Computed values

amorphous InGaZnO_x (In/Ga/Zn molar ratio 2/1/2), O atom (bonded to 1 In, 1 Ga and 1 Zn; 2.81 Å from the defect) at an O vacancy holding one H (charge -1; as H on metal; the missing O was bonded to 2 In, 1 Ga and 1 Zn; nearest metals Zn at 1.9 Å, In at 2.0 Å, In at 2.5 Å, Ga at 2.6 Å and Zn at 3.2 Å) by r2SCAN meta-GGA (remark: such values missed their lab check; a learned potential made the glass; metals trap two of the electrons, and in HSE06 such forms are almost never as stable as charge +1) → quadrupole coupling C_Q of ¹⁷O 4.81 MHz, field-gradient asymmetry η 0.30
appearance of H⁺ from gaseous MoO2HCl under electron impact (co-products: MoO2Cl + 2 e⁻) by r2SCAN-D4//ωB97X-D3(BJ) (remark: not checked against measurements) → thermochemical threshold energy at 0 K 16.57 eV
InGaZnO4 (IGZO) (space group P2/m, No. 10), substitutional Mn on the Ga site (MnGa), ordered cations, spin moment of 2 μB in the +2 charge state and 3 μB in the +1 charge state by HSE06 hybrid DFT (remark: such values missed their lab check) → effective phonon energy (charge +2, along the +2/+1 configuration coordinate) 35 meV, relaxation energy (charge +1, from the geometry of charge +2) 1.30 eV, Huang Rhys factor (charge +1, from the geometry of charge +2) 32, effective phonon energy (charge +1, along the +2/+1 configuration coordinate) 37 meV, emission width at 0 K (electron capture at charge +2) 0.58 eV
HNMe2 adsorbed on 4H-SiC(0001), with one H on each top Si atom, intact molecule, surface coverage 1.02 nm^-2 by r2SCAN+rVV10 → shortest nonbonded distance from adsorbate N to surface H 2.65 Å